[r2SCAN] Be2SnGePAs3 (#1), external pressure of 1 GPa: harmonic average of the effective mass of holes over crystal directions = 0.219 m_0